DFT results

compound	space group	system	theory	result
tetragonal Co3 Fe3 Ni2 Pt2(1 1 0)	P4mm	t_film = 3.9 Å	EAM (force field)	surface energy per unit area 2.08 J/m^2
monoclinic ordered In₀.₂Ga₀.₈N	Cm	Al_Ga defect (site 3 of 4), 1 of 12 replaced	PBEsol	substitution energy E_sub -1.72 eV
tetragonal Ag1 Cu4	I4/mmm	Au_Cu defect (next to 12 Cu), 1 of 20 replaced	PBEsol	density of states N(E) averaged over approximately EF ± 0.4 eV 0.278 states/eV per atom
K2HOBr	P21/m	(100) surface, 12.6 Å film	MACE-MPA-0 (machine-learned potential)	surface energy per unit area 0.22 J/m^2
tetragonal Au1 Ru1 Ta1(1 1 0)	I4mm	t_film = 4.7 Å	HSE06	calculated electronic band gap 0.00 eV
tetragonal La1 Pt2 Si1 Zn1	P4/nmm	neutral V_La defect, 30 atoms per supercell, pure elements as reference	PBEsol	formation enthalpy 4.08 eV
tetragonal Os2 Si2 Y1	I4/mmm	-	r²SCAN+SOC	density of states N(E) averaged over approximately EF ± 0.4 eV 0.528 states/eV per atom
monoclinic Cu2 In1 Te4 Tl1	C2	-	PBEsol	energy of mixing ΔE_mix (reference states: CuInTe₂ and CuTlTe₂, both in space group I4̄2d) 0.407 meV/atom
orthorhombic Ir1 Nb8(0 1 0)	Fmmm	t_film = 9.7 Å	r2SCAN	vacuum work function 3.90 eV
tetragonal Ag3 Mg2 Rh1 Sc2	I4/mmm	-	HSE06	density of states N(E) averaged over approximately EF ± 0.4 eV 0.484 states/eV per atom; energy of mixing ΔE_mix (reference states: Sc₄RhAg₃ and Mg₄RhAg₃, both in space group P4/mmm) -5.350 meV/atom
orthorhombic ordered Cs₀.₂₅Rb₀.₇₅BrF	Amm2	-	SevenNet-l3i5 (machine-learned potential)	mean atomic volume 29.7 Å^3/atom
rhombohedral Al3 Pt4 Sc1	R3̄m	neutral Pt_Sc defect, 32 atoms per supercell, pure elements as reference	r2SCAN	formation enthalpy 2.46 eV
Ga1 Ir2 W1	-	thin (110)-oriented layer, with a thickness of about 10 Å	LDA	vacuum work function 5.05 eV
L21 Co₂FeAl	-	Sn_Al defect, 1 of 8 replaced	PBEsol	total spin moment ms of the cell 40.43 μ_B; largest on-site spin moment 2.781 μ_B
trigonal Ag3 Rb1 Se2	P3̄m1	Br_Se defect, 1 of 12 replaced	PBEsol	total spin moment ms of the cell 0.998 μ_B; largest on-site spin moment 0.167 μ_B
tetragonal CuSO₄ (copper(II) sulfate)	P4̄2c	Cl_O defect, 1 of 16 replaced	LDA	density of states N(E) averaged over approximately EF ± 0.4 eV 0.432 states/eV per atom; spin polarization around the Fermi energy -23.94 %; total spin moment ms of the cell 1.089 μ_B; largest on-site spin moment 0.438 μ_B